Crystal; Symmetry; System; Method; Result
ScNi₄Cu; F4̄3m, #216; -; HSE03; density of states within about 0.4 eV of the Fermi level 0.594 states/eV per atom
SnGe4C; Cm; (010) surface, 7.6 Å film; DFT-HSE06; electron affinity 4.15 eV